Simulation summary

| Formula | Symmetry | System | Method | Result |
|---|---|---|---|---|
| TiCrNiAl | F-43m | - | r²SCAN | minimum optical phonon frequency ω_min at the Γ point (imaginary modes negative) 143.4 cm-1 |
| magnesium zinc oxide MgZnO2 | P-4m2, no. 115 | - | PBEsol | minimum optical phonon frequency ω_min at the Γ point (imaginary modes negative) 181.2 cm-1; orientation-averaged phonon thermal conductivity at 300 K 40.69 W m⁻¹ K⁻¹; κph(300 K) perpendicular to the c axis 44.76 W m⁻¹ K⁻¹; c-axis κ_lat at 300 K 32.54 W m⁻¹ K⁻¹; mean phonon thermal conductivity κph at 300 K, excluding phonon-isotope scattering 44.28 W m⁻¹ K⁻¹ |
| Ta2W4Ru | R-3m | - | PET-OMat-S (machine-learned potential) | minimum optical phonon frequency ω_min at the Γ point (imaginary modes negative) 124.1 cm-1 |
| lanthanum bismuth aluminum oxide LaBiAl2O6 | R3, no. 146 | - | r²SCAN | minimum optical phonon frequency ω_min at the Γ point (imaginary modes negative) 80.50 cm-1; relative permittivity εr (electronic contribution, averaged over directions) 5.048; directionally averaged long-wavelength refractive index 2.247 |
| Ti-Ru-Pd compound Ti4RuPd | P4/mmm, no. 123 | biaxially strained by -2% in the (001) plane | PET-MAD-S 1.6 (machine-learned potential) | minimum optical phonon frequency ω_min at the Γ point (imaginary modes negative) 92.88 cm-1 |
| LaCoP | I41md | -0.8% biaxial strain in the (001) plane | PBEsol | minimum optical phonon frequency ω_min at the Γ point (imaginary modes negative) 84.60 cm-1 |
| CsMg4PAs2 | P4/mmm | - | HSE06 | minimum optical phonon frequency ω_min at the Γ point (imaginary modes negative) 38.67 cm-1 |
| MgPb4Se5 | C2/m | - | PBEsol | minimum optical phonon frequency ω_min at the Γ point (imaginary modes negative) 41.34 cm-1 |